formula & symmetry & system & theory & remark & result \\
\hline
[VO$_2$(C$_2$H$_4$O$_2$)(H$_2$O)$_3$]⁺ in aqueous solution & - & distorted octahedral, singlet, ligand bound by 1 carboxyl O, protonated at carboxyl O; ligand, in any protonation state: acetate & ωB97M-V/SMD//B3LYP-D4 with no outer waters & - & highest occupied MO energy -10.863 eV; LUMO eigenvalue (state may have diffuse character) -0.589 eV; ΔE$_{solv}$ (continuum model) -347.7 kJ mol⁻¹; μ about the COM 11.77 D \\
quartz (silica) & P3$_2$21 & Sb substituting for Si (Sb$_\text{Si}$), net spin 0 μB at charge +1 and 1 μB at charge 0 & r²SCAN & this method missed its lab check & E(+1/0) - E$_{VBM}$ 2.67 eV; E$_{CBM}$ - E(+1/0) 3.93 eV \\
low-density a-InGaZnO$_4$ model with ρ = 4.75 g·cm⁻³ & - & Zn atom (bonded to 4 O; 2.66 Å from the defect) at interstitial H (charge -1; as H on metal; nearest metals Ga at 1.6 Å, In at 2.3 Å, Zn at 2.7 Å, Ga at 3.0 Å and Ga at 3.0 Å) & r²SCAN & such values missed their lab check; a learned potential made the glass; usually not the lowest form at this charge; includes a lasting rearrangement of the glass & ⁶⁷Zn quadrupolar coupling constant C_Q -14.8 MHz; asymmetry parameter of the nuclear quadrupole interaction 0.40 \\
CH$_3$CH$_2$CH$_3$ adsorbed on RhSi(011) (MnP type, b < a < c setting) with Si termination & - & - & detailed balance with unit sticking on optB88-vdW//rev-vdW-DF2 & the same calculation in rev-vdW-DF2 missed its lab check on binding energies & lg(k$_{des}$/s⁻¹) at T = 200 °C 10.7; lg(k$_{des}$/s⁻¹) at T = 300 °C 11.4; lg(k$_{des}$/s⁻¹) at T = 400 °C 11.8 \\
NH2 adsorbed on Rh(111) & - & - & RPBE//rev-vdW-DF2 & the same calculation in rev-vdW-DF2 missed its lab check & E$_{form}$ using NH$_3$ gas and H$_2$ gas as references 0.08 eV \\
gas-phase dissociative electron attachment e⁻ + SnH2Et2 → SnHEt2 + H⁻ & - & - & r2SCAN-D4//ωB97X-D3(BJ) & not checked against measurements & thermochemical onset at 0 K 2.41 eV \\
antipolar Pbca phase of ZrO$_2$ with In substituted on 6.25% of the cation sites and 1.56% of the O sites vacant for charge compensation & - & stress-free, one quasi-random Zr30In2O63 cell & r2SCAN+rVV10 & not checked against measurements & shortest axis of the pseudocubic unit cell 5.039 angstrom; pseudocubic lattice parameter b$_{pc}$, with a$_{pc}$ ≤ b$_{pc}$ ≤ c$_{pc}$ 5.103 angstrom; longest pseudocubic axis 5.260 angstrom \\
amorphous In-Ga-Zn-O (In:Ga:Zn = 5:1:3) & - & Ga atom (bonded to 4 O at 1.83 to 1.90 Å), defect-free, quenched sample 2 & HSE06 on r2SCAN geometries & such values missed their lab check; a learned potential made the glass & ⁷¹Ga C_Q 17.1 MHz \\
α-Al2O3 & R-3c & B on Al's site & DD-RSH-CAM & - & nearest-neighbor B-O distance (charge state 0) 1.40 angstrom; B off-site displacement, q = 0 0.84 angstrom; nearest-neighbor B-O distance (charge state -2) 1.59 angstrom; B off-site displacement, q = -2 1.37 angstrom \\
the gas-phase ion-pair formation e⁻ + CClBr → CCl⁺ + Br⁻ + e⁻ & - & - & PBE0-D3(BJ)//ωB97X-D3(BJ) & not checked against measurements & thermochemical onset at 0 K 8.49 eV \\
amorphous Si$_3$N$_4$ film surface with NH$_2$ and NH site densities of 4.3 and 4.3 nm⁻², respectively & - & reaction [CHO2]* + Mo(CO)6 → [CHO2]Mo(CO)5* + CO at a full inhibitor layer of HCOOH (bound by HCOOH + NH2* → CHO2* + NH3; 4.3 per nm²), 1.16 nm² cell & HSE06-D3(BJ)//r2SCAN+rVV10 & not checked against measurements; its edge-sharing tetrahedra may be unusually reactive; one patch of a glass that a learned potential made; the slab has a lower form & reaction energy with the products still adsorbed, referenced to the separated reactants 0.23 eV \\
reaction RuH2(PF3)4(g) + 4 N2O(g) → Ru(s) + 4 POF3(g) + H2(g) + 4 N2(g) & - & - & optB88-vdW//rev-vdW-DF2 & this method missed its lab check, putting depositions too far uphill & electronic energy of reaction -10.40 eV; free energy of reaction, ΔG$_r$, at 200 °C and a partial pressure of 1 bar for each gas -13.22 eV; free energy of reaction, ΔG$_r$, at 300 °C and a partial pressure of 1 bar for each gas -13.75 eV; free energy of reaction, ΔG$_r$, at 400 °C and a partial pressure of 1 bar for each gas -14.28 eV \\
Zn-doped rocksalt GaN with 6.25% cation substitution and charge-compensating vacancies on 2.08% of the nitrogen sites & - & stress-free, one quasi-random Ga45Zn3N47 cell & HSE06 on r2SCAN+rVV10 geometries & the same calculation in r2SCAN+rVV10 missed its lab check & E − E$_{wz}$ 864.0 meV per formula unit \\
diamond cubic silicon & Fd-3m & substitutional Be atom (Be$_\text{Si}$), charge -1, spin 1/2, about C3v symmetry, nucleus: Si with 3 Si at 2.36 Å and 1 Be at 2.37 Å, with the most spin & r2SCAN on HSE06 geometries & probably depends on the cell's size; the isotropic part lacks core polarization & Fermi-contact hyperfine coupling a for silicon-29 -97.9 MHz; anisotropic part b of the silicon-29 hyperfine interaction (where A∥ = a + 2b) -22.3 MHz \\
SiH3Br adsorbed on Si-terminated ZrSi2(021) (axes c < a < b) & - & - & rev-vdW-DF2 & - & minimum bond length from adsorbed-species silicon to surface zirconium 3.24 angstrom; minimum bond length from adsorbed-species hydrogen to surface zirconium 2.07 angstrom; d$_{max}$(Si-H) within the adsorbate 1.53 angstrom; d(Si–Br) in the adsorbate 2.27 angstrom \\
gaseous As(SH)2⁺ & - & singlet, cation of: bis(sulfanyl)arsenic & ωB97X-D3(BJ) & - & As Hirshfeld charge 0.49 e; Hirshfeld charge on each SH ligand 0.25 e \\
reaction PH$_2$(NH$_2$)(g) + e⁻ → PH$_2$⁺(g) + NH$_2$(g) + 2e⁻ & - & - & B2GP-PLYP-D3(BJ)//ωB97X-D3(BJ) & not checked against measurements & thermochemical onset at 0 K 12.93 eV \\
dimerized Si$_{0.5}$Ge$_{0.5}$(100)-(2×1) with all dimer atoms singly capped by chlorine & - & etch step (*Ge)SiCl3 → *GeCl + SiCl2(g) (SiCl2 leaving; once the site has reacted with 2 HCl), at the Si that starts bonded to Cl at 2.03, Cl at 2.03, Cl at 2.04 and Ge at 2.43 Å, whose 2.03 Å bond breaks, whose 2.43 Å bond breaks, 1.22 nm² cell & r2SCAN+rVV10 & includes the strain of a crowded layer; one random arrangement of the alloy & zero-point correction to the activation barrier -0.05 eV \\
FE BaTiO$_3$ (tetragonal, P4mm, (001) orientation) between the Co-terminated faces of two CoAl(001) electrodes shorted together & - & 16 cation planes thick, ending in TiO2 below and BaO above, CsCl-type CoAl strained to fit the film, abrupt single-domain model, polarized toward the top interface & LDA on r2SCAN+rVV10 geometries & not checked against measurements; carriers spilled into the film in r2SCAN+rVV10, so barriers and fields reflect a pinned band edge, not the interface & through-thickness electric field in the film (positive along P, negative against it) -2.0 MV/cm \\
gaseous BN & - & name: boron mononitride & ωB97M-V without VV10//ωB97X-D3(BJ) & - & magnitude of the dipole moment 2.21 D \\
the aqueous cleavage of the Si-F bond of Si(OSiH3)(OH)2-F (a cluster model of fluorinated SiO2) by water (helped by HF) & - & 3 further explicit waters, etchant at 1 mol/L, associative path & ωB97M-V/SMD//B3LYP-D4 & this method missed its lab check & Gibbs free energy of association of the separated reactants into the reactant complex at 25 °C 17.6 kJ mol⁻¹; Gibbs free energy difference ΔG at 25 °C of transition state 1 (Si-O formation accompanied by H transfer) with respect to the sum of the isolated reactants 63.8 kJ mol⁻¹; free energy ΔG of the reaction intermediate referenced to infinitely separated reactants (adduct, 25 °C) 54.1 kJ mol⁻¹; G(TS2) − G(separated reactants) for Si–F bond breaking with H transfer at 25 °C 75.3 kJ mol⁻¹; Gibbs free energy change from the separated reactants to the product complex at 25 °C 42.7 kJ mol⁻¹ \\
reaction WOCl$_4$(g) + SiH$_4$(g) → WO(SiH$_3$)Cl$_3$(g) + HCl(g) & - & - & ωB97M-V//ωB97X-D3(BJ) (ωB97X-V for some structures) & - & transmission coefficient κ (Eckart tunneling, highest TS, 100 °C) 1.7; transmission coefficient κ (Eckart tunneling, highest TS, 200 °C) 1.4; transmission coefficient κ (Eckart tunneling, highest TS, 300 °C) 1.2; transmission coefficient κ (Eckart tunneling, highest TS, 400 °C) 1.2 \\
c-[CCHCHCHCH] adsorbed on NbSi$_2$(10-12) with Si termination & - & - & rev-vdW-DF2 & the surface itself rearranges & Bader charge on the adsorbate (net) -1.11 e; change in work function due to adsorption of one adsorbate per 1.53 nm² -0.51 eV; highest-frequency harmonic mode of the adsorbate 3137 1/cm \\
F-covered bixbyite In$_2$O$_3$(111) with 3.4 F atoms per nm² & - & reaction In* + F* + C2H6(g) → In(C2H5)* + HF(g) at a top In atom (originally bonded to 3 O and 3 F), 1.78 nm² cell & RPBE//r2SCAN+rVV10 & not checked against measurements; a state may be metastable & energy of reaction for ligand uptake 2.18 eV \\
amorphous In-Ga-Zn oxide (In:Ga:Zn = 1:1:2) & - & O atom (bonded to 1 In and 3 Zn; 3.29 Å from the defect) at interstitial H (charge +1; as a hydroxyl; nearest metals In at 2.5 Å, In at 2.6 Å, Zn at 2.7 Å, In at 2.8 Å and Zn at 2.8 Å) & r²SCAN & not checked against measurements; a learned potential made the glass; without the cell's charged background, about 0.2 eV higher per unit of positive charge; with the core hole its sign may differ & initial-state contribution to the O 1s binding energy shift from the average over O atoms in the defect-free film -0.01 eV; ΔE$_B$(O 1s, initial state) with respect to the same site in the defect-free cell 0.17 eV \\
amorphous oxide of In and Ga in the atomic ratio 1:1 & - & In atom (neighbours O at 2.08, 2.14, 2.26, 2.33 and 2.41 Å; H at 1.78 Å; nearest metal Ga at 2.92 Å; 1.78 Å from the defect) at interstitial H (charge -1; as H on metal; nearest metals In at 1.8 Å, Ga at 2.1 Å, In at 2.3 Å, Ga at 3.3 Å and In at 3.4 Å) & HSE06 ΔSCF on r2SCAN geometries & not checked against measurements; a learned potential made the glass; usually not the lowest form at this charge; without the cell's charged background, about 0.2 eV higher per unit of positive charge & ΔBE(In 3d) relative to the In mean in the defect-free film -0.51 eV \\
freestanding (101)-oriented rutile GeO$_2$ (P42/mnm) film 3 cation layers thick & - & bare & HSE06 on r2SCAN+rVV10 geometries & this method missed its lab check; it may have no barrier to the lower form; only metastable; the k-mesh can miss a band edge & bulk-referenced ionization potential (average of the two surfaces) 8.40 eV \\
near-interface oxygen vacancy in a-SiO$_2$/a-InGaZnO$_4$, structural model 2 & - & 1.8 Å into the amorphous SiO2 from interface 2, total charge +2, reaction: H in the O vacancy + H on a nearby anion → the vacancy + H2 & r2SCAN + transition-state theory with a kT/h prefactor & one path at one site in one model; not checked against measurements & log10 of the ZPE-corrected forward rate constant in s⁻¹ at 125 °C -5.0; log10 of the ZPE-corrected forward rate constant in s⁻¹ at 400 °C 2.5; log10 k$_r$ (s⁻¹, ZPE-corrected, T = 125 °C) -2.1; log10 k$_r$ (s⁻¹, ZPE-corrected, T = 400 °C) 4.2 \\
gaseous SiF3(OAc)⁺ & - & doublet, cation of: (acetato)trifluorosilane & ωB97X-D3(BJ) & - & ZPVE 1.643 eV \\
removal of one bromine atom from an isolated GaClBr$_2$ molecule to leave GaClBr & - & - & CCSD(T)//ωB97X-D3(BJ) & not checked against measurements & dissociation energy at 0 K 3.54 eV \\
*CHCHCHCHCHO + *O → *CHCHCCHCHO + *OH on Cu(111) & - & - & harmonic transition-state theory on RPBE//rev-vdW-DF2 & - & log10 of the forward rate constant in s⁻¹ at 200 °C, per site at unit coverages 5.8; log10 of the forward rate constant in s⁻¹ at 300 °C, per site at unit coverages 7.0; log10 of the forward rate constant in s⁻¹ at 400 °C, per site at unit coverages 8.0; log₁₀(k_−1/s⁻¹), reverse step, per site with θ = 1 for each reacting adsorbate, T = 300 °C 5.7 \\
amorphous oxide of Ga and Zn in the atomic ratio 1:5 & - & Zn atom (neighbours O at 1.92, 1.97 and 2.00 Å; nearest metal Zn at 2.91 Å; 2.0 Å from the defect) at an O vacancy (charge +1; the missing O was bonded to 4 Zn; nearest metals Zn at 1.5 Å, Zn at 2.0 Å, Zn at 2.0 Å, Zn at 2.9 Å and Zn at 3.5 Å) & r²SCAN & not checked against measurements; a learned potential made the glass; the isotropic part lacks core polarization; this form is never the stable one in HSE06 & isotropic HFCC of ⁶⁷Zn 159 MHz; ⁶⁷Zn hyperfine principal value (smallest in magnitude) 149 MHz; zinc-67 principal hyperfine parameter A of intermediate magnitude 151 MHz; largest-magnitude principal value of the ⁶⁷Zn hyperfine tensor 175 MHz \\